Computed values

## CuLa₃Ni (Cmcm, No. 63)
r2SCAN meta-GGA results
remark: doubtful: the cell and its end members may not have kept one structure
ΔE_mix vs. I4/mmm La₃Cu₂ and I4/mmm La₃Ni₂: 3.791 meV/atom